crystal	symmetry	case	method	remark	result
atomic N on the ferromagnetic Co(0001) surface	-	the most weakly bound atom of an adsorbed layer of 4.2 N atoms/nm² (2 per cell), with the others left on the surface, most stable site	rev-vdW-DF2	-	height of N relative to the top atomic plane of the clean surface 1.03 angstrom; nearest-neighbor N–Co distance 1.76 angstrom; distance from N to its nearest N neighbor in the adlayer 4.28 angstrom; partial charge on N from Bader analysis -0.78 e; change in the slab's magnetic moment -4.1 μB
product complex in the CoCl + SiCl₄ abstraction channel of the gas-phase CoCl₂ + SiCl₃ reaction	-	triplet	ωB97X-D3(BJ)	-	Co–Cl distance (bond broken in the reaction) 2.39 angstrom; MBO(Co–Cl) for the bond broken during the reaction 0.36; Si-Cl internuclear distance for the bond formed in going from reactants to products 2.07 angstrom; bond order (Mayer) of the Si–Cl bond formed on going from reactants to products 1.03
bare monoclinic ZrO2(-111)	-	C atom (bonded to 3 H and N; C-N 1.45 Å) of intact adsorbed Ti(NMe2)4, coverage 0.75 per nm²	r²SCAN+rVV10	-	shortest C–H bond 1.09 angstrom; maximum C–H bond length 1.11 angstrom; height along the surface normal, measured from the adsorbate-free slab's topmost heavy atom 1.2 angstrom
clean monoclinic HfO₂(-111) surface	-	one impact of a neutral 25 eV Xe atom, incident along the normal, aimed at a point 0.1 Å from the highest Hf atom, on a line that passes 1.69 Å from O at the top and 0.10 Å from Hf 0.9 Å below the top, slab at 0 K, at the moment of the greatest force on the projectile	r²SCAN+rVV10 on r²SCAN geometries	not checked against measurements; one trajectory, not a mean	PE vs. resting slab + distant projectile 16.03 eV
reaction SiI2CH3* → CH3* + SiI2* on tetragonal MoSi2(110)	-	-	non-spin-polarized r²SCAN+rVV10//rev-vdW-DF2 in VASP	the same calculation in rev-vdW-DF2 missed its lab check; these minima needn't be the lowest	forward barrier height from the neighbouring reactant-side minimum to the transition state 2.100 eV; ETS − E(local minimum just after the TS) 1.284 eV
argutite (germanium oxide)	-	Tc replacing Ge (TcGe), charge -1, spin 1, about D2h symmetry, nucleus: Ge with 6 O at 1.84 to 1.92 Å, 3.46 Å from the atom with the most spin, mean of 4 alike	HSE06	the isotropic part lacks core polarization	a_iso(⁷³Ge) -5.07 MHz; b(⁷³Ge) (hyperfine tensor with A∥ = a + 2b) -0.19 MHz
α-cristobalite SiO2(101) with 4.9 single silanols per nm²	-	Si atom (in a molecule with no bond to the surface; bonded to 2 O and 2 C) of intact adsorbed SiMe2(OMe)2, coverage 0.61 per nm²	r²SCAN ΔSCF on r²SCAN+rVV10 geometries	not checked against measurements	core-level Si 2p3/2 binding-energy shift (relative to Si bonded to 2 O and 2 C in gaseous SiMe2(OMe)2) 0.57 eV; initial-state part of the Si 2p3/2 shift (relative to Si bonded to 2 O and 2 C in gaseous SiMe2(OMe)2) 1.20 eV; final-state (screening) part of the Si 2p3/2 shift (relative to Si bonded to 2 O and 2 C in gaseous SiMe2(OMe)2) -0.63 eV
zinc blende SiGe	-	Ag replacing Si (AgSi), an ordered alloy, charge -1, spin 1, about C3v symmetry, nucleus: Ag with 4 Ge at 2.44 to 2.51 Å, part of the defect and with the most spin	HSE06	the ground state is unsure	net unpaired spin inside the atomic Voronoi polyhedron 0.291 electrons; net s-electron spin within the atom's projector augmented-wave sphere -0.003 electrons; p-orbital spin population in the atom's PAW sphere 0.043 electrons; integrated d spin density inside the atomic PAW sphere 0.074 electrons
α-aluminium oxide	R-3c	C replacing O (CO), neutral, 2 unpaired electrons, 1e20 defects/cm³, 300 K, relaxation-time approximation	r²SCAN + T-matrix and Boltzmann transport	this method missed its lab check; leaves out scattering by the defect's spin or reorientation	frequency up to which the spectral thermal conductivity integrates to 50% of κ_lat 4.7 THz; phonon MFP Λ at κ_cum/κL = 50% 55 nm
a shorted capacitor of wurtzite Zn0.67Mg0.33O (0001) between V-ended VN(111) electrodes	-	8 cation planes thick, ordered alloy with zigzag chains of the rarer cation, rock-salt VN strained to fit the film, single domain, at the interface that the polarization points away from	r²SCAN+rVV10	not checked against measurements; an electrode reconstructed; an interface reacted	number of contacts from film O to electrode V, normalized by interface area 33.0 per nm²; minimum distance between O in the film and V in the electrode 2.08 angstrom; mean separation of film O and electrode V atoms in contact across the interface 2.09 angstrom; number of contacts from film Zn to electrode V, normalized by interface area 14.7 per nm²; minimum distance between Zn in the film and V in the electrode 2.61 angstrom; mean separation of film Zn and electrode V atoms in contact across the interface 2.72 angstrom
BAs (boron arsenide)	F-43m	in compression along [111], other stresses relaxed	r²SCAN	-	ΔV/V0 at a compressive strain of 12% -8.8 %; ΔV/V0 at a compressive strain of 14% -10.0 %; ΔV/V0 at a compressive strain of 16% -11.2 %; ΔV/V0 at a compressive strain of 18% -12.3 %; ΔV/V0 at a compressive strain of 20% -13.4 %; ΔV/V0 at a compressive strain of 22% -14.2 %
wurtzite gallium(III) nitride	P6₃mc	Nb replacing Ga (NbGa), charge +1, spin 1/2, about C1 symmetry, nucleus: N with 3 Ga at 1.97 to 1.98 Å and 1 Nb at 2.05 Å, 2.05 Å from the atom with the most spin	PBEsol on HSE06 geometries	-	¹⁴N isotropic hyperfine coupling constant -3.08 MHz; ¹⁴N anisotropic hyperfine constant b (A∥ = a + 2b) 1.57 MHz; ¹⁴N nuclear quadrupole coupling constant -1.04 MHz; net unpaired spin inside the atomic Voronoi polyhedron 0.045 electrons
Si(100)-(2×1):H,OH with one of each on every dimer and all OH along the same edge of the row	-	O atom (in C3HCoNO4; bonded to C; accepting an H bond from O; one of 3 alike) of reacted Co(CO)3(NO) (turned into C3HCoNO4 (with H from the slab, on Si)), coverage 0.85 per nm²	HSE06 ΔSCF on r²SCAN+rVV10 geometries	not checked against measurements; the surface is metastable, as it has a lower form; other products may be lower	O 1s BE shift (reference: O attached to C in Co(CO)₃(NO) vapor) -2.64 eV
diffusion of the interstitial C along the coincidence interface of RuAl(110) with Ta-terminated WC-type TaN(0001)	-	matched at 6:10 surface cells, rotated by 24.7°, TaN strained by 1.6% and -0.5%	RPBE	the same calculation in r2SCAN missed its lab check; an idealized interface	Em along [001] 1.73 eV; Em along [1-10] 1.73 eV; lowest-direction migration energy relative to bulk 0.18 eV; migration barrier in the easiest direction minus the bulk's, plus the segregation energy -1.05 eV
Ge(100)-(2×1):H,OH with one of each on every dimer and all OH along the same edge of the row	-	surface O atom (bonded to Ge, and to Ga of the adsorbate; level with the adsorbate-free surface's top heavy atom) beside the adsorbed product of the step O-H* + GaMe3 → O-GaMe2* + CH4, coverage 0.78 per nm²	r²SCAN+rVV10	the product may have lower forms	length of the O–Ge bond 1.74 angstrom; O–Ga bond length to the adsorbate 1.86 angstrom
hexagonal lanthanum(III) oxide	P-3m1	C replacing O (CO), net spin 1 μB at charge -1 and 0 μB at charge -2	DD-r²SCAN	-	trap level Et − Ev (−1/−2) 4.23 eV; trap depth Ec − Et (−1/−2) 1.80 eV
polar orthorhombic (Pca21) Hf0.75Zr0.25O2 with Sc on 6.25% of the cation sites and compensating vacancies on 1.56% of the O sites	-	stress-free, one quasi-random Hf23Zr7Sc2O63 cell, uniform polarization reversal with the polar and spacer layers swapping roles	r²SCAN+rVV10	not checked against measurements	energy difference between the reversed and initial states at fixed dopant positions 12.9 meV per formula unit; half the switched polarization along c 50.7 μC/cm2
the reaction AlH3* + CuCl* → AlH3Cl* + Cu* on Al/Cu-terminated η2-CuAl(001) (axes b < c < a)	-	-	harmonic transition-state theory on RPBE//rev-vdW-DF2	a lower path, on which other bonds change too, may exist	lg(kf/s⁻¹) at 200 °C, site-normalised, unit coverages 4.1; lg(kf/s⁻¹) at 300 °C, site-normalised, unit coverages 5.6; lg(kf/s⁻¹) at 400 °C, site-normalised, unit coverages 6.6; common logarithm of the rate constant of the back reaction in s⁻¹ per site, at 300 °C and unit coverages 5.8
Ru (ruthenium metal)	P6₃/mmc	ordered alloy with osmium at a site fraction x = 1/16 on the ruthenium sublattice, neutral Ru15Os cell of symmetry P-6m2, in tension along [0001], other stresses relaxed	r²SCAN	-	transverse strain ε_[2-1-10] under an applied tensile strain of 1% -0.2 %; transverse strain ε_[2-1-10] under an applied tensile strain of 2.5% -0.5 %; transverse strain ε_[2-1-10] under an applied tensile strain of 5% -1.0 %; transverse strain ε_[2-1-10] under an applied tensile strain of 7.5% -1.3 %; transverse strain ε_[2-1-10] under an applied tensile strain of 8.8% -1.5 %; transverse strain ε_[2-1-10] under an applied tensile strain of 10% -1.7 %
CH₃C(CH₃)NCCH₃ adsorbed on the Al/Cu-terminated (101) surface of θ-CuAl₂	-	-	RPBE//rev-vdW-DF2	the same calculation in rev-vdW-DF2 missed its lab check	formation energy w.r.t. CH₄(g) + NH₃(g) + H₂(g) 6.33 eV
Cl on O's site in amorphous In-Ga-Zn oxide (In:Ga:Zn = 3:1:1)	-	at an O site originally bonded to Ga at 1.87 Å, In at 2.18 Å, In at 2.25 Å, In at 2.30 Å	HSE06	a learned potential made the glass; not checked against measurements; one site in one model	Fermi level, counted upwards from the conduction band minimum, at which the ion takes two electrons and parts into a neutral O vacancy and a distant ion (charge +1) 0.43 eV
zinc-blende ZnSe	F-43m	Cl on Se's site next to N on Se's site, charge 0, Cs symmetry, local vibrational mode: the 4th highest of 4, mostly of atoms other than the defect's N	r²SCAN	may lie within the host's longitudinal optical band	squared amplitude of the normalized mass-weighted eigenvector on a Zn atom 1.92 Å from the defect N 0.25; fraction of the mode's kinetic energy on a Zn atom 1.97 Å from the defect's N atom (larger fraction of 2 such atoms) 0.18; lesser of the fractional contributions to the mode kinetic energy from the 2 Zn neighbours 1.97 Å away from the N of the defect 0.18; squared amplitude of the normalized mass-weighted eigenvector on a Zn atom 1.99 Å from the defect N 0.17
zinc blende ZnS	-	sulfur divacancy (VS–VS), charge +2	r²SCAN	such values missed their lab check, which had only other elements	initial-state Zn 2p BE shift vs. pristine bulk (one atom, 1.0 Å from defect center) 1.06 eV; initial-state S 2p BE shift vs. pristine bulk (one atom, 2.6 Å from defect center) 0.64 eV; initial-state S 2p BE shift vs. pristine bulk (one atom, 2.7 Å from defect center) 0.55 eV; initial-state Zn 2p BE shift vs. pristine bulk (one atom, 2.8 Å from defect center) 0.83 eV; initial-state ΔEB(Zn 2p), defective minus perfect crystal, for a single atom 3.5 Å from the defect centre (lower signed value of 2 site types there) 0.94 eV; initial-state Zn 2p core-level shift (CLS, binding-energy scale) from pristine bulk for one atom in the shell 3.5 Å from the defect center, higher in value of the shell's 2 site classes 1.25 eV
Ti2N	P42/mnm	Cr on Ti's site	RPBE on r²SCAN geometries	not checked against measurements	heat of solution of chromium (references: bulk Cr and bulk Ti) 1.50 eV